[RPBE ΔSCF on r²SCAN+rVV10 geometries] bare (110) face of RuAl, surface Al atom (bonded to 6 Ru and 4 Al, and to W of the adsorbate; 0.1 Å below the adsorbate-free surface's top heavy atom; one of 2 alike) beside reacted WCl5 (split into Cl3W (on Al and Ru) and 2 × Cl (on Al and Ru)), surface coverage 1.00 nm⁻² (remark: its lab check passed, but had no case like this; its calibration, in a metal, may not carry over; other products may be lower): Al 2p3/2 binding energy (referenced to the Fermi level, calibrated to one measured line) = 72.00 eV
[HSE06 on r²SCAN geometries] amorphous form of InGaZnO4, O atom (neighbours Ga at 2.03 Å (which has 5 O), Zn at 2.06 Å (4 O), In at 2.09 Å (5 O), In at 2.32 Å (6 O); 2.78 Å from the defect) at an O vacancy holding one H (charge +1; as H on metal; the missing O was bonded to 1 In, 1 Ga and 2 Zn; nearest metals Ga at 1.9 Å, In at 2.3 Å, Zn at 2.6 Å, Zn at 3.1 Å and In at 3.6 Å) (remark: such values missed their lab check; a learned potential made the glass; includes a lasting rearrangement of the glass): C_Q (e²qQ/h) of ¹⁷O = -2.47 MHz, electric-field-gradient (EFG) asymmetry η = 0.60
[r2SCAN meta-GGA] amorphous In-Ga oxide (In:Ga = 2:1), O atom (bonded to 4 In; 2.76 Å from the defect) at an O vacancy holding one H (charge +1; as H on metal; the missing O was bonded to 2 In and 1 Ga; nearest metals In at 1.9 Å, In at 2.1 Å, Ga at 2.6 Å, Ga at 3.1 Å and Ga at 3.3 Å) (remark: not checked against measurements; a learned potential made the glass; without the cell's charged background, about 0.2 eV higher per unit of positive charge; with the core hole its sign may differ): O 1s binding energy shift without final-state effects, relative to the O average in the defect-free film = -0.14 eV, defect-induced initial-state shift in the O 1s binding energy of the same atom = -0.02 eV
[PBE0-D3(BJ)] gaseous SiPh4: electric dipole moment = 0.00 D, HOMO level = -7.14 eV, calculated HOMO/LUMO gap, ΔEH-L = 6.28 eV, zero-point energy (ZPE) = 961.6 kJ mol⁻¹, S°(298 K) = 614 J/(mol K), strongest infrared absorption peak, harmonic wavenumber = 724 cm⁻¹
[r²SCAN+rVV10] 2L-HfS2 (antiparallel, AbC AcB → AbC BaC sliding), under a normal load of 4 GPa, stacking sequence read from the bottom, uppercase = anion (remark: not checked against measurements): energy per unit length of a shear soliton (FK model) = 1.147 eV/nm, energy per unit length of a tensile strain soliton (FK model) = 1.788 eV/nm, tensile domain wall width (Frenkel-Kontorova model) = 4.60 nm
[r²SCAN+rVV10] amorphous SiO2 bearing 4.1 Si-CH3 per nm², with adsorbed NO, undissociated, 0.69 molecules/nm² (remark: one small patch, and a learned potential made the glass; at best metastable, as a reacted form is lower in r2SCAN+rVV10): shortest adsorbate-surface N(ads)···O(surf) contact (non-bonded) = 2.88 Å, largest change in N-O bond length on adsorption = 0.001 Å
[CCSD(T)//ωB97X-D3(BJ)] gaseous NbI, name: niobium monoiodide (remark: not checked against measurements; a ground state's spin is unsure): AEA = 1.30 eV
[RPBE ΔSCF on r²SCAN+rVV10 geometries] bare Ir(111), Zn atom (in CH3Zn; bonded to C, and to 3 Ir of the surface) of reacted ZnMe2 (split into CH3Zn (on Ir) and CH3 (on Ir)), coverage 0.98 per nm² (remark: its lab check passed, but had no case like this; its calibration, in a metal, may not carry over; other products may be lower): Zn 2p3/2 binding energy (referenced to the Fermi level, calibrated to one measured line) = 1020.79 eV
[rev-vdW-DF2] CHCHC adsorbed on Si-terminated ZrSi2(021) (axes c < a < b) (remark: this method missed its lab check): formation energy relative to CH4(g) and H2(g) = 2.86 eV
[r2SCAN meta-GGA] rhodium [No. 225], under uniaxial strain perpendicular to (111), in-plane lattice parameters fixed (remark: run without spin, though a magnetic state lies lower at the highest stress; past the first instability in r2SCAN): elastic strain energy per atom under a tensile strain of 12% = 233.6 meV/atom, elastic strain energy per atom under a tensile strain of 15% = 333.0 meV/atom, elastic strain energy per atom under a tensile strain of 18% = 437.4 meV/atom, elastic strain energy per atom under a tensile strain of 21% = 543.8 meV/atom, elastic strain energy per atom under a tensile strain of 24% = 649.7 meV/atom, elastic strain energy per atom under a tensile strain of 27% = 753.3 meV/atom
[r2SCAN meta-GGA] molybdenum [No. 229], free-standing (111) nanofilm (thickness 3 nm), 33 ML thick (remark: not checked against measurements): per-atom excess energy E_exc vs. bulk (0 K) = 0.210 eV atom⁻¹, excess energy normalized by the nominal surface area at 0 K = 3.23 J/m2
[r²SCAN + one-dimensional multiphonon theory with HSE06 coupling] β-silicon nitride [No. 176], Hf on the Si site, spin magnetic moments of 0 and 1 μB in charge states 0 and -1, respectively (remark: near or past the s-wave limit, so it only shows fast capture; such values missed their lab check badly, and real capture can be far faster): electron capture cross section by direct multiphonon emission at room temperature for the defect in charge state 0 = 6.6e-14 cm²
[optB88-vdW//rev-vdW-DF2] the reaction AlH3Cl* + RhCl2* → AlH2Cl* + RhHCl2* on Al/Rh-terminated RhAl(110) (remark: the same calculation in rev-vdW-DF2 missed its lab check; only an estimate, as no saddle converged; further bonds break past the saddle): transition-state energy relative to the separately adsorbed reactants = 0.70 eV
[detailed balance with unit sticking on optB88-vdW//rev-vdW-DF2] N2 surface species on a NbSi2(10-12) slab with silicon termination (remark: the same calculation in rev-vdW-DF2 missed its lab check on binding energies): log10 of the thermal desorption rate constant k_des in s⁻¹ at 200 °C = 11.2, log10 of the thermal desorption rate constant k_des in s⁻¹ at 300 °C = 11.9, log10 of the thermal desorption rate constant k_des in s⁻¹ at 400 °C = 12.3
[ωB97X-D3(BJ)] gaseous Ge(OH)(dmap)⁺, doublet, cation of: (1-dimethylamino-2-propoxo)(hydroxo)germanium: shortest Ge–O bond length (central atom to ligand) = 1.756 Å, longest Ge–O distance from the central atom to a ligand = 1.762 Å, d(Ge–N) = 2.018 Å, θ_min(N–Ge–O) = 91 °, largest nitrogen–germanium–oxygen bond angle = 101 °, ∠O–Ge–O = 114 °
[HSE06 hybrid DFT] H interstitial in 5:1:3 (In:Ga:Zn) amorphous In-Ga-Zn oxide, average for 6 sites where 2 In and 1 Zn surround the hydroxyl oxygen, Fermi energy at the conduction band edge, chemical potential set by ½H2 (remark: a learned potential made the glass; not checked against measurements): E_form, charge state +1 = -1.13 eV
[transition-state theory with Eckart tunneling on CCSD(T)//ωB97X-D3(BJ)] Ga(CH2)(CH3)2 + H2 abstraction channel of the gas-phase H + Ga(CH3)3 reaction (remark: this method's rates of abstraction were about tenfold off measurements; its basis overbinds saddles with such heavy atoms, so the barrier is probably too low): log10 of the high-pressure-limit rate constant (cm³ molecule⁻¹ s⁻¹) at 100 °C = -14.6, log10 of the high-pressure-limit rate constant (cm³ molecule⁻¹ s⁻¹) at 200 °C = -13.7, log10 of the high-pressure-limit rate constant (cm³ molecule⁻¹ s⁻¹) at 300 °C = -13.1, log10 of the high-pressure-limit rate constant (cm³ molecule⁻¹ s⁻¹) at 400 °C = -12.6
[scalar-relativistic Hartree-Fock] Be + Mn system (two neutral atoms in free space), most stable electronic state found, E = 0 for the dissociated atoms (remark: not checked against measurements): interatomic potential at 0.35 Å = 622.2 eV, interatomic potential at 0.4 Å = 443.7 eV, interatomic potential at 0.45 Å = 327.9 eV, interatomic potential at 0.5 Å = 248.7 eV, interatomic potential at 0.6 Å = 146.8 eV, interatomic potential at 0.7 Å = 87.14 eV
[transition-state theory on ωB97M-V//r²SCAN+rVV10] hydroxylated monoclinic ZrO2(-111), with 4.5 bridging OH per nm², tetrakis(dimethylamido)hafnium adsorbed on a full inhibitor layer of aniline (bound by aniline + OH* → C6H6N* + H2O; 2.3 per nm²), less one molecule per cell,, 1.33 nm² cell (remark: not checked against measurements; with estimated vibrations): Arrhenius parameter Ea of molecular desorption at 250 °C = 1.16 eV, base-10 logarithm of the rate constant for desorption of the intact molecule in s⁻¹ at 150 °C = 5.2, base-10 logarithm of the rate constant for desorption of the intact molecule in s⁻¹ at 250 °C = 7.9, base-10 logarithm of the rate constant for desorption of the intact molecule in s⁻¹ at 350 °C = 9.7
[binary-encounter-Bethe (BEB) theory on Hartree-Fock orbitals with an ωB97M-V threshold] gaseous OsMe4, name: tetramethylosmium (remark: not checked against measurements; Hartree-Fock's electronic state may differ from DFT's): electron-impact TICS at 8 eV = 0.285 Å², electron-impact TICS at 10 eV = 1.10 Å², electron-impact TICS at 12 eV = 1.84 Å², electron-impact TICS at 15 eV = 3.73 Å², electron-impact TICS at 20 eV = 8.20 Å², electron-impact TICS at 30 eV = 14.1 Å²
[harmonic transition-state theory on RPBE//rev-vdW-DF2] the reaction Al(iPr-amd)Cl* → Al(iPr-amd)* + Cl* on Al/Ni-terminated NiAl(110), iPr-amd: N,N'-diisopropylacetamidinate: log10(k1/s⁻¹), forward step, T = 200 °C = 9.4, log10(k1/s⁻¹), forward step, T = 300 °C = 10.0, log10(k1/s⁻¹), forward step, T = 400 °C = 10.5, log10 of the reverse rate coefficient in s⁻¹ per surface site at 300 °C, for unit coverages of the reacting species = 12.7
[transition-state theory on optB88-vdW//r²SCAN+rVV10] bare (100) face of TiN, reaction RuCp2 → C10H9Ru* + H* (by C-H scission, on the surface's metal atoms; RuCp2 = bis(cyclopentadienyl)ruthenium) at a full inhibitor layer of acetic acid (bound by AcOH → C2H3O2* + ½ H2; 5.6 per nm²), in-plane cell area 1.78 nm², pressure of the gas 10 Pa (remark: not checked against measurements; from a constrained structure, not a true saddle; with estimated vibrations): common logarithm of the forward reaction rate coefficient (per second, from the adsorbed state) at 250 °C = -33.4
[LAK on r²SCAN geometries] amorphous Ga-Zn-O with Ga:Zn = 1:1, O atom (bonded to 2 Ga and 1 Zn at 1.81 to 1.94 Å), pristine structure from quench run 2 (remark: such values missed their lab check; a learned potential made the glass): C_Q (e²qQ/h) of ¹⁷O = 5.39 MHz
[RPBE + harmonic transition-state theory on rescaled rev-vdW-DF2 geometries and vibrations] inward diffusion of O at the Cu(111) surface, 2.0 O atoms/nm², from its most stable site on the surface to that up to 2.15 Å deep: log₁₀(k/s⁻¹) at 200 °C = -2.5, log₁₀(k/s⁻¹) at 300 °C = 0.1, log₁₀(k/s⁻¹) at 400 °C = 2.0